A Ru atom (in C10H9Ru; bonded to 8 C, and to 2 Al and 2 Ru of the surface) of reacted RuCp2 (split into C10H9Ru (on Al and Ru) and H (on Ru)) on bare RuAl(110) (coverage 1.00 per nm²) was studied in RPBE ΔSCF on r2SCAN+rVV10 geometries (remark: not checked against measurements; other products may be lower; less sure for a transition metal in a compound), where its core-level Ru 3d5/2 binding-energy shift (relative to Ru bonded to 10 C in gaseous RuCp2, after adding the adsorbate-free surface's work function) equals -1.03 eV.